Computed values

rSCAN gives ordered Ga0.5Al0.5Sb (space group P3m1) a calculated band gap of 0.52 eV.
PBE0 predicts that TlScF4 (space group P4/mmm) (+1% uniaxial strain along [001]) has a calculated band gap of 6.64 eV.
DFT-PBE predicts that Li2SbNbO6 (space group R-3) (-0.75% uniaxial strain along [0001]) has a calculated band gap of 2.29 eV.
When unstrained CdSe (α, P63mc) is measured, the band gap is 1.74 eV (298 K). GW (G₀W₀@PBE) gives wurtzite cadmium selenide (+2% uniaxial strain along [0001]) a calculated band gap of 1.22 eV.
r2SCAN+D3(BJ) gives antiperovskite Ca3SnO (space group Pm-3m) (remark: doubtful: the gap is so narrow that the bands may be crossed or inverted) a calculated band gap of 0.12 eV.
DFT-PBE predicts that CeNi4Sn (space group Cmmm) has a calculated band gap of 0.00 eV.
DFT-r2SCAN predicts that ordered In0.75Ga0.25N (space group Pm) (+0.75% biaxial strain in the (001) plane) has a calculated band gap of 0.20 eV.
DFT-r2SCAN predicts that a sheet of ZrSeTe has a calculated band gap of 0.20 eV.
HSE06@PBE gives ordered Cd0.5Zn0.5Te (space group R3m) a calculated band gap of 1.52 eV.
HSE06@PBE gives Ge2Bi2SeTe4 (space group Cm) (+1% biaxial strain in the (001) plane) (remark: doubtful: the k-points may have missed a band edge, or a crossing of bands) a calculated band gap of 0.56 eV.
DFT-PBE predicts that AlBN2 (space group P3m1) (at 4 GPa) has a calculated band gap of 4.28 eV.
PBE+D3 gives InAl2As3 (indium aluminum arsenide) (space group P3m1) a calculated band gap of 0.98 eV.